{"compound": "Nb3Se2", "space_group": "I4/mmm, no. 139", "method": "rVV10", "formation energy from the elements [eV per atom]": -0.56}
{"compound": "As2H2O6Zr", "space_group": "P-3, no. 147", "method": "r²SCAN+D3(BJ)", "formation energy from the elements [eV per atom]": -1.69}